formula, system, functional, remark, result
O vacancy with one extra N atom near the interface between (001)-oriented bixbyite In2O3 and an amorphous Al2O3 overlayer, "within non-crystalline Al2O3, 1.9 Å from interface no. 1", DFT-HSE06, one site in one model; one charge is only metastable; the glass itself may hold the carrier; this method missed its lab check, transition level above valence band of bixbyite In2O3 (0/-1) 3.01 eV
aqueous cleavage of the Si-N bond of Si(OPO(OH)2)(OH)2-NHSiH3 (a cluster model of nitride in phosphoric acid) by water, "associative pathway in pure water, 3 extra explicit H2O", ωB97M-V/SMD//B3LYP-D4, this method missed its lab check; ωB97M-V's Si-N barriers are far below those from measured etch rates, gas-phase electronic part of the Gibbs energy barrier at 25 °C 9.0 kJ/mol; continuum solvation part of the Gibbs energy barrier at 25 °C 8.5 kJ/mol; zero-point part of the Gibbs energy barrier at 25 °C 9.4 kJ/mol; thermal enthalpy part of the Gibbs energy barrier at 25 °C -4.3 kJ/mol; entropic (-TΔS) part of the Gibbs energy barrier at 25 °C 10.0 kJ/mol
tetragonal-phase Hf0.5Zr0.5O2 with space group P42/nmc, "coherent with the (101) plane of the polar phase at +3% biaxial strain, in its own most stable orientation, one SQS supercell (Hf16Zr16O64)", r²SCAN+rVV10, "the tetragonal cell is distorted, and is tetragonal only on average", density 8.132 g/cm³; effective polar phonon frequency 272 cm-1
the gas-phase dissociative electron attachment e⁻ + GeH2(tBu) → GeH2⁻ + tBu, -, B2GP-PLYP-D3(BJ)//ωB97X-D3(BJ), not checked against measurements, thermochemical threshold energy at 0 K 0.84 eV